Computed values

H-covered Si(001)-2×1, with its top two layers of Ge, reaction H* + H* → H2(g) (recombinative desorption; both atoms leave one Ge atom) with both atoms from the first of two neighbouring top atoms that aren't dimerised (GeH-H and GeH-H), surface cell area 2.36 nm² by transition-state theory on ωB97M-V//r²SCAN+rVV10 with a CCSD(T) cluster correction (remark: r2SCAN+rVV10 missed its lab check on barriers) -> log10(k/s⁻¹) at 400 °C 0.6, log10(k/s⁻¹) at 600 °C 3.6, log10(k/s⁻¹) at 800 °C 5.5, log10(k/s⁻¹) at 1000 °C 6.8
otherwise bare Si(111) (2×2) adatom surface, reaction H* + H* → H2(g) (recombinative desorption) at an adatom and the nearest rest atom (Si-H and Si-H), surface cell area 1.54 nm² by transition-state theory on HSE06-D3(BJ)//r²SCAN+rVV10 (remark: r2SCAN+rVV10 missed its lab check on barriers) -> log10(k/s⁻¹) at 400 °C -3.6, log10(k/s⁻¹) at 600 °C 0.4, log10(k/s⁻¹) at 800 °C 2.8, log10(k/s⁻¹) at 1000 °C 4.6
α-cristobalite SiO$_{2}$(101) with single silanols (one OH per surface Si) at 4.9 per nm², reaction Sn-O-H* + HfCl4 → Sn-O-HfCl3* + HCl (next cycle's ligand exchange; following O-H* + SnCl4 → O-SnCl3* + HCl and then O-SnCl3* + H2O → O-SnCl2(OH)* + HCl and then O-SnCl2(OH)* + H2O → O-SnCl(OH)2* + HCl and then O-SnCl(OH)2* + H2O → O-Sn(OH)3* + HCl; the grafted Sn is bonded to one O and one OH of the surface), surface cell area 1.63 nm² by transition-state theory on rev-vdW-DF2//r²SCAN+rVV10 (remark: r2SCAN+rVV10 missed its lab check on barriers; a lower path may exist; the products lie above the transition state) -> log10 k$_{ads}$→TS (k in s⁻¹) at 100 °C 1.4, log10 k$_{ads}$→TS (k in s⁻¹) at 200 °C 4.0, log10 k$_{ads}$→TS (k in s⁻¹) at 300 °C 5.7, log10 k$_{ads}$→TS (k in s⁻¹) at 400 °C 6.9